ferroelectric Pca2_1 Hf0.5Zr0.5O2(001) film sandwiched between W(110) electrodes under short-circuit conditions, 8-cation-layer ordered-alloy film, bcc-W electrodes strained to the film lattice, monodomain, sharp interfaces, P relative to cubic fluorite, topmost cation layer fully substituted with La, 1/2 O vacancies at the top interface per cation in that layer, P pointing away from the top electrode / HSE06 band edges on the r2SCAN+rVV10 line-up (remark: this method missed its lab check) / electron barrier height for polarization directed away from the interface: 2.70 eV / electron barrier Φ_e at the interface with positive bound polarization charge: 2.35 eV / E_F − E_V at the interface that the polarisation points away from: 3.07 eV / hole SBH at the interface on the head side of the polarization vector: 3.41 eV